Calculated properties

- OH/NH-terminated β-Si3N4(0001) with 6.0 OH nm⁻² and 6.0 NH nm⁻², Hf atom (in C12H33HfN4; bonded to 4 N, and to O of the surface) of reacted Hf(NEtMe)4 (turned into C12H33HfN4 (with H from the slab, on O)), surface coverage 0.67 nm⁻²: r²SCAN+rVV10 (remark: the surface is metastable, as it has a lower form; other products may be lower) shortest bond length Hf-N 2.02 Å, longest bond length Hf-N 2.40 Å, bond length Hf-O (to the surface) 2.17 Å, height above the adsorbate-free surface's top heavy atom 2.2 Å